Calculated properties

Crystal  System  Theory  Remark  Result
the gas-phase reaction SiH3OH → SiH2O + H2  -  r2SCAN+rVV10//PBE0-D3(BJ)  not checked against measurements  reaction enthalpy at 298 K 184.8 kJ/mol
amorphous phase of In-Ga-Zn-O with 5:1:6 cation stoichiometry  O atom (bonded to 1 In, 1 Ga and 1 Zn; to 2 In, 1 Ga and 1 Zn without the defect; 2.42 Å from the defect) at interstitial H (charge +1; as a hydroxyl; nearest metals In at 2.6 Å, In at 2.6 Å, In at 2.7 Å, In at 2.8 Å and Zn at 3.5 Å)  r2SCAN  not checked against measurements; a learned potential made the glass; includes a lasting rearrangement of the glass; without the cell's charged background, about 0.2 eV higher per unit of positive charge; with the core hole its sign may differ  initial-state O 1s binding-energy shift (relative to its element's mean in the defect-free film) 0.02 eV; initial-state O 1s binding-energy shift (relative to the same atom without the defect) -0.61 eV
Si(100)-(2×1):H with one H per dimer atom  reaction SnCl4 → SnCl3* + Cl*, cell footprint 1.18 nm²  r2SCAN+rVV10  this method missed its lab check on barriers  activation barrier (from the adsorbed state) 1.69 eV; transition-state energy (relative to the separated reactants) 1.31 eV
an isolated pair of neutral Hf atoms  lowest electronic state found, classical scattering by the repulsive part of the potential, by centre-of-mass energy  scalar-relativistic LDA  not checked against measurements  momentum-transfer cross section (at 100 eV) 4.98 Å²; momentum-transfer cross section (at 300 eV) 3.37 Å²; momentum-transfer cross section (at 1000 eV) 2.06 Å²; momentum-transfer cross section (at 3000 eV) 1.23 Å²
perovskite SrTiO3 with 1 Mg for Ti and 2 Ta for Ti in 4 formula units  lowest arrangement found, stress-free, space group P-1, pseudocubic axes a ≤ b ≤ c  LDA  the same calculation in PBEsol on the r2SCAN+rVV10 structure missed its lab check  optical permittivity along a 4.99; optical permittivity along b 4.99; optical permittivity along c 5.02
gaseous Cr(PF3)3  name: tris(trifluorophosphine)chromium  ωB97M-V without VV10//ωB97X-D3(BJ)  a ground state's spin is unsure  dipole moment 1.81 D
α-Al2O3  Ga replacing Al (GaAl), charge -1, spin 1/2, about C3 symmetry, nucleus: O with 4 Al at 1.82 to 2.03 Å, 4.2 Å from the atom with the most spin, mean of 3 alike  r2SCAN on HSE06 geometries  this charge is never the stable one; the sign means little, as η is near 1  quadrupole coupling eQVzz/h of ¹⁷O 2.05 MHz
amorphous indium zinc oxide with an atomic In:Zn ratio of 1:3  O atom (bonded to 1 In and 3 Zn; 3.33 Å from the defect) at an O vacancy holding one H (charge +1; as H on metal; the missing O was bonded to 4 Zn; nearest metals Zn at 1.7 Å, Zn at 2.0 Å, Zn at 2.4 Å, Zn at 2.6 Å and Zn at 3.4 Å)  LAK on r2SCAN geometries  such values missed their lab check; a learned potential made the glass; includes a lasting rearrangement of the glass  quadrupole coupling C_Q of ¹⁷O 2.51 MHz
a-SiO2 slab with 4.1 surface OH per nm²  reaction O-[C3H9Si]* + MoOF4 → O-MoOF3* + [C3H9Si]F at a full inhibitor layer of (dimethylamino)trimethylsilane (bound by SiMe3(NMe2) + H* → SiC3H9* + C2H7N; 2.8 per nm²), supercell area 1.45 nm², p_gas = 10 Pa  transition-state theory on HSE06-D3(BJ)//r2SCAN+rVV10  not checked against measurements; an unconfirmed saddle; one patch of a glass that a learned potential made; the slab has a lower form; with estimated vibrations  Arrhenius activation energy of the reaction from the adsorbed state (400 °C) 1.24 eV; log10 of the rate constant of the reaction from the adsorbed state in s⁻¹ (400 °C) 2.0; log10 of the reverse rate constant in s⁻¹ (400 °C) 1.1; log10 of the reaction probability per collision (400 °C) -11.0
H-covered Si(001)-2×1  reaction GeCl2(g) + H* → GeHCl2* (insertion in a surface bond) at a surface Ge atom next to Si, 2.36 nm² cell  transition-state theory on HSE06-D3(BJ)//r2SCAN+rVV10 with a ωB97M-V cluster correction  not checked against measurements  log10 of the rate of crossing the barrier in s⁻¹ (from the gas at 1 Torr, per free site, 400 °C) -4.7; log10 of the rate of crossing the barrier in s⁻¹ (from the gas at 1 Torr, per free site, 600 °C) -3.3; log10 of the rate of crossing the barrier in s⁻¹ (from the gas at 1 Torr, per free site, 800 °C) -2.4; log10 of the rate of crossing the barrier in s⁻¹ (from the gas at 1 Torr, per free site, 1000 °C) -1.7; log10 of the rate constant of crossing the barrier in s⁻¹ (from the adsorbed state, 400 °C) 2.6; log10 of the rate constant of crossing the barrier in s⁻¹ (from the adsorbed state, 600 °C) 4.8
gaseous MgH2  name: magnesium dihydride  CCSD(T)//ωB97X-D3(BJ)  not checked against measurements; the ion is at best metastable  adiabatic electron affinity 0.09 eV; anion vertical detachment energy 0.58 eV
oxygen atom at a regular site near the amorphous Al2O3/amorphous InGaZn4O7 interface  6.4 Å into the amorphous InGaZn4O7 from interface 1, total charge +1, reaction: O-H → H on another O, sought towards the channel's middle  HISS  one path at one site in one model; the products have a lower arrangement; not checked against measurements  reverse barrier 0.38 eV; reaction energy (final less initial state) 0.22 eV